First-principles data

## rhombohedral InGaZnO4 (R3m) with Re substituting for 11.1% of the Zn (1.4×10²¹ dopants per cm³), crystal with Ga and Zn in separate layers, periodic array of neutral dopants, at the undoped r2SCAN lattice, site symmetry 1, no spin-orbit coupling
LAK on r2SCAN geometries results
remark: not checked against measurements; another form is close in energy, and other methods may prefer it
calculated mean energy of the lowest majority-spin Re d gap level relative to the VBM: 0.92 eV
calculated bottom of the lowest majority-spin Re d level in the gap (above the valence band edge): 0.91 eV
calculated top of the lowest majority-spin Re d level in the gap above the valence band edge: 0.94 eV
percentage occupation of the lowest majority-spin Re d-derived level in the band gap: 100 %
share on Re of the lowest majority-spin Re d level in the gap: 69 %